Computed values

| formula | symmetry | case | functional | calculated electronic band gap [eV] |
|---|---|---|---|---|
| orthorhombic ThLaRb2O3N | Pbcm | - | HSE | 2.9 |
| orthorhombic Rh4Ru6La10NaSi8O | Amm2 | no spin | r²SCAN | 0.0 |